Compound; System; Method; Remark; Shortest bond length Ru-Al [Å]; Longest bond length Ru-Al [Å]; Shortest bond length Ru-Ru [Å]; Longest bond length Ru-Ru [Å]; Shortest bond length Ru-C (to the adsorbate) [Å]; Longest bond length Ru-C (to the adsorbate) [Å]
bare RuAl(110); "surface Ru atom (bonded to 6 Al and 4 Ru, and to 2 C and Co of the adsorbate; 0.3 Å above the adsorbate-free surface's top heavy atom; one of 2 alike) beside intact adsorbed CoCp2, coverage 1.00 per nm²"; r2SCAN+rVV10; "partly dissociated, with a bond stretched by over 18%; at best metastable, as a reacted form is lower"; 2.56; 2.83; 2.93; 3.18; 2.16; 2.34